crystal; space group; case; method; result; observed
B2 OsSi; -; (110) face; DFT (r2SCAN); E_vac − E_F 5.1 eV; -
GdAu; Pm-3m; -; DFT (r2SCAN); net magnetization 0.0 Bohr magnetons per atom; -
trigonal Zr6F; P-31m; non-spin-polarized; DFT (r2SCAN); calculated bandgap energy 0.0 eV; -
monoclinic Zn2Sn2SbP3; C2; -; r2SCAN+rVV10; net magnetization 0.0 Bohr magnetons per atom; -
orthorhombic AlSbO4; Cmmm; -; the study of doping limits (r2SCAN, against HSE06's band edges); "n-type doping limit below the CBM 0.26 eV; E_F − E_V at the p-type doping limit 1.48 eV; lesser of the p-type doping limit above E_V and the n-type doping limit below E_C 0.26 eV"; -
MgPt3O6; Cmmm; -; HSE06 with spin-orbit coupling; "minimum direct gap minus fundamental gap from HSE06 with spin-orbit coupling 0.04 eV; HSE06 band gap reduction due to spin-orbit coupling 0.11 eV"; -
cubic NiRh2S4; Fd-3m; (100) face; the study of adsorption in BEEF-vdW (on RPBE's structures); "BEEF-vdW ensemble uncertainty in the H adsorption energy 0.09 eV; BEEF-vdW ensemble uncertainty in the S adsorption energy 0.22 eV; BEEF-vdW ensemble standard deviation of E_ads(H) − E_ads(S) 0.24 eV"; -
brownmillerite-type Ca2MnFeO5; -; transition: Néel; HSE06 fit to orders, Monte Carlo; Néel temperature from HSE06 energy mapping 324 K; Néel temperature 407 K (brownmillerite, approximate, Gy-type order)
orthorhombic Sr3Cu4Ge4; Immm; (001) face; DFT (r2SCAN); surface energy γ 0.8 J/m²; -
orthorhombic Y2Cu3Si; Pmm2; (102) face; DFT (r2SCAN); adsorption energy of intact H2 (r²SCAN) -0.16 eV; -
orthorhombic Hg3TeS2; Imm2; -; r2SCAN+rVV10; ΔH_f -0.2 eV per atom; -
MgAgAs-type PrPtBi; -; (100) face; r2SCAN+rVV10; E_vac − E_F 3.7 eV; -